Simulation summary

The complex formed by interstitial Li and Y incorporated on the Hf sublattice (Li(i)–Y(Hf)) in m-HfO2 was studied in PBE0 (remark: some electrons of Y_Hf–Li_i(-2) may be the host's own), where its metastable (-1/-2) double acceptor level above the valence band equals 6.01 eV.